Al(N(CH3)2)2(C5H7O2)* → Al(N(CH3)2)2* + C5H7O2* on RuAl(110) (Al/Ru termination, C5H7O2 = acetylacetonate), acac: acetylacetonate | rev-vdW-DF2 | d(Al–O) at the transition state for the bond being cleaved: 2.53 angstrom | transition-state imaginary-mode wavenumber with immobile slab atoms, sign dropped: 105 1/cm | net Bader charge of the adsorbate at the transition state: -0.92 e | zero-point energy correction to the forward activation energy: -0.08 eV